We ran r2SCAN meta-GGA on LuNi₄Ga₂Al in R-3m and found that its formation energy is -0.51 eV/atom.
When V₂Mo₂SeTe₇ in P3m1 is calculated with rev-vdW-DF2, the formation energy is -0.32 eV/atom.
We ran SCAN on MgLaNi₂Sb₂ in P-3m1 and found that its formation energy is -0.71 eV/atom.
We ran r2SCAN meta-GGA on Zn₃PdGa₂Al₃ in P-62m and found that its formation energy is -0.13 eV/atom.
We ran WC on CdInSbS in R3m (remark: doubtful: it includes the strain energy of another functional's geometry) and found that its formation energy is -0.29 eV/atom.
When MnFe₉CoPt in I4/mmm (I4/mmm order with 0% unlike pairs) is calculated with MACE-MPA-0 (machine-learned potential), the formation energy is 0.00 eV/atom.
When Ti₆In₂N in P-3m1 is calculated with DFT-LDA (remark: doubtful: it includes the strain energy of another functional's geometry), the formation energy is -0.72 eV/atom.
When TaV₂S₃Se₃ in Cm is calculated with PET-OMat-S (machine-learned potential) (remark: doubtful: it includes the strain energy of another functional's geometry), the formation energy is -0.83 eV/atom.
We ran RPA@r2SCAN on CdZn₃O₄ in P-4m2 (remark: doubtful: it includes the strain energy of another functional's geometry) and found that its formation energy is -1.57 eV/atom.
When YIr₂Ge₂ in P4/nmm is calculated with SOGGA11, the formation energy is -0.92 eV/atom.
When Ga₇PAs₂Sb₄ in R3m is calculated with r2SCAN meta-GGA, the formation energy is -0.28 eV/atom.
We ran TPSS on HfSi3O8 in C2/m (remark: doubtful: it includes the strain energy of another functional's geometry) and found that its formation energy is -2.84 eV/atom.
We ran SevenNet-l3i5 (machine-learned potential) on Rh₅RuAl₆ in Cmmm and found that its formation energy is -1.07 eV/atom.
When WFePt₆ in P4/mmm is calculated with DFT-LDA (remark: doubtful: it includes the strain energy of another functional's geometry), the formation energy is -0.20 eV/atom.
When CaRhO₆Br in P312 is calculated with GGA-PBEsol (remark: doubtful: two programs disagree under PBEsol), the formation energy is -0.99 eV/atom.
We ran MS2 on Ba₃PbO₅ in P-43m and found that its formation energy is -2.06 eV/atom.